DFT results

bare ruthenium(0001), reaction HfCl4 → HfCl4* (between the inhibitors) at a full inhibitor layer of butanal (bound by butanal → C4H7O* + ½ H2; 3.8 per nm²), in-plane cell area 1.57 nm² | r²SCAN+rVV10 (remark: not checked against measurements; the inhibitors move aside, over an unknown barrier) | reaction energy to the adsorbed products, relative to the separated reactants: -2.63 eV
bare tungsten(110), reaction [C2H5O]* + HfI4 → I* + [C2H5O]HfI3 at a full inhibitor layer of ethanol (bound by EtOH → C2H5O* + ½ H2; 6.7 per nm²), in-plane cell area 1.48 nm² | r²SCAN+rVV10 (remark: not checked against measurements) | reaction energy to the adsorbed products, relative to the separated reactants: -0.82 eV
Mo(CO)6* dissociation into Mo(CO)5* and CO* on Mo(111) | optB88-vdW//rev-vdW-DF2 (remark: this method puts whole depositions too far uphill) | ΔrE for separately adsorbed species: -0.95 eV
the reaction Rh(CH2CHCH2)(CO)* → Rh(CH2CHCH2)* + CO* on Rh(211) | rev-vdW-DF2 (remark: this method puts whole depositions too far uphill) | ΔrE for separately adsorbed species: -0.05 eV
the reaction IrHCl2* → IrCl2* + H* on Ir(111) | RPBE//rev-vdW-DF2 (remark: this method puts whole depositions too far uphill; a bond is so stretched that an adsorbate may be little more than its pieces) | ΔrE for separately adsorbed species: 0.14 eV
reaction Cu(CH3N(CH3)CH2C(CH3)O)(dmap)* → Cu(dmap)* + CH3N(CH3)CH2C(CH3)O* on Al-terminated θ-CuAl2(001), dmap: 1-dimethylamino-2-propoxide | optB88-vdW//rev-vdW-DF2 (remark: this method puts whole depositions too far uphill; a bond is so stretched that an adsorbate may be little more than its pieces) | ΔrE for separately adsorbed species: -0.86 eV
amorphous Si3N4 with 4.3 NH2 and 4.3 NH per 100 Å² of surface, reaction Ru(tmm)(CO)3 → Ru(tmm)(CO)2* + CO (Ru(tmm)(CO)3 = tricarbonyl(trimethylenemethane)ruthenium) at a full inhibitor layer of HCOOH (bound by HCOOH + NH2* → CHO2* + NH3; 4.3 per nm²), in-plane cell area 1.16 nm² | r²SCAN+rVV10 (remark: not checked against measurements; its edge-sharing tetrahedra may be unusually reactive; one patch of a glass that a learned potential made; the slab has a lower form) | reaction energy to the adsorbed products, relative to the separated reactants: 0.58 eV | E(separated products) − E(separated reactants): 0.89 eV
α-cristobalite SiO2(101) with 4.9 single silanols per nm², reaction O-SiH2(NEt2)* + NH2 → O-SiH(NEt2)* + NH3 (hydrogen abstraction by a radical; following O-H* + SiH2(NEt2)2 → O-SiH2(NEt2)* + HNEt2; the grafted Si is bonded to one O of the surface), 1.63 nm² cell | rev-vdW-DF2//r²SCAN+rVV10 (remark: not checked against measurements) | net energy change from isolated reactants to isolated products: -0.91 eV | energy change on going from infinitely separated reactants to surface-bound products, before any desorb: -1.44 eV | desorption energy of the gas-phase product: 0.53 eV
reaction dmap* + H2O* → Hdmap* + OH* on Ni(111), Hdmap: 1-dimethylamino-2-propanol, dmap: 1-dimethylamino-2-propoxide | rev-vdW-DF2 (remark: not checked against measurements) | ΔrE for separately adsorbed species: 0.37 eV
H-terminated Si(100)-(2×1), one H per surface dimer atom, reaction SiHCl3 → SiHCl2* + Cl* (opening one of the surface's Si-Si bonds), in-plane cell area 1.18 nm² | rev-vdW-DF2//r²SCAN+rVV10 (remark: not checked against measurements) | reaction energy to the adsorbed products, relative to the separated reactants: -0.06 eV
dissociation of adsorbed CH3CH2O into adsorbed CH3CHO and H on Cu(111) | optB88-vdW//rev-vdW-DF2 (remark: not checked against measurements) | ΔrE for separately adsorbed species: 0.74 eV
the reaction CH3CH* → CH3* + CH* on Al/Ni-terminated NiAl(110) | optB88-vdW//rev-vdW-DF2 (remark: not checked against measurements) | ΔrE for separately adsorbed species: 0.09 eV
the reaction NiCl2* + SiI3* → NiCl* + SiClI3* on Si-terminated NiSi2(111) | rev-vdW-DF2 (remark: this method puts whole depositions too far uphill) | ΔrE for separately adsorbed species: 0.34 eV
*N(CH3)2 → *CH3NCH2 + *H on the Al/Ir-terminated IrAl(110) facet | RPBE//rev-vdW-DF2 (remark: not checked against measurements) | ΔrE for separately adsorbed species: -0.44 eV
the reaction CH3NH* → CH3N* + H* on N/Ti-terminated TiN(100) | r²SCAN+rVV10//rev-vdW-DF2 (remark: not checked against measurements) | ΔrE for separately adsorbed species: 0.90 eV
reaction MoH2(Cp)* → MoH(Cp)* + H* on Si-terminated tetragonal MoSi2(112) | rev-vdW-DF2 (remark: this method puts whole depositions too far uphill) | ΔrE for separately adsorbed species: -0.96 eV
2×1-reconstructed clean Si(001), reaction 2 Sb (top layer) → Sb2(g) + a dimer vacancy (desorption of a group V dimer) at the two atoms of one dimer (bare Sb and bare Sb), in-plane supercell area 2.36 nm² | rev-vdW-DF2//r²SCAN+rVV10 (remark: not checked against measurements; its electronic state is in doubt) | overall reaction energy, products separated: 5.21 eV
Al–N(CH3)2 bond scission in Al(N(CH3)2)2F* yielding Al(N(CH3)2)F* and N(CH3)2* on the Al/Co-terminated CoAl(110) slab | r²SCAN+rVV10//rev-vdW-DF2 (remark: this method puts whole depositions too far uphill; the slab's lower magnetic state isn't used) | ΔrE for separately adsorbed species: -0.06 eV
amorphous HfO2 with 6.7×10¹⁴ OH/cm², reaction Hf(NEtMe)4 → HfC12H32N4(H)* (in which the surface's O-H bond parts, with what it took from the surface in brackets; Hf(NEtMe)4 = tetrakis(ethylmethylamido)hafnium) at a full inhibitor layer of butanethiol (bound by BuSH + OH* → C4H9S* + H2O; 3.3 per nm²), less one molecule per cell,, in-plane cell area 1.19 nm² | rev-vdW-DF2//r²SCAN+rVV10 (remark: not checked against measurements; one patch of a glass that a learned potential made) | reaction energy to the adsorbed products, relative to the separated reactants: -1.44 eV
bare C54 TiSi2(001) surface, reaction EtOH → C2H5O* + H* (by C-H scission, with further changes of bonds; EtOH = ethanol), in-plane cell area 1.57 nm² | RPBE//r²SCAN+rVV10 (remark: not checked against measurements; other bonds change too; the slab has a lower form) | reaction energy to the adsorbed products, relative to the separated reactants: 0.82 eV
scission of SiF3I* into SiF3* and I* on the (011) face of IrSi terminated by Si (axes b < a < c) | rev-vdW-DF2 (remark: not checked against measurements) | ΔrE for separately adsorbed species: -1.66 eV
the reaction acac* → CH3C(O)CHC(CH2)O* + H* on Co(0001), acac: acetylacetonate | RPBE//rev-vdW-DF2 (remark: not checked against measurements) | ΔrE for separately adsorbed species: 0.15 eV
reaction Co(iPr-dad)* → Co(CH3CH(CH3)NCHCNCH(CH3)CH3)* + H* on Si-terminated CoSi2(111), iPr-dad: 1,4-diisopropyl-1,4-diazabutadiene | optB88-vdW//rev-vdW-DF2 (remark: this method puts whole depositions too far uphill) | ΔrE for separately adsorbed species: -0.11 eV
amorphous Ta2O5 with 4.7 OH per nm², reaction aniline → NHPh* + H* (by N-H scission), 1.27 nm² cell | rev-vdW-DF2//r²SCAN+rVV10 (remark: not checked against measurements; one patch of a glass that a learned potential made; the slab has a lower form) | reaction energy to the adsorbed products, relative to the separated reactants: -0.40 eV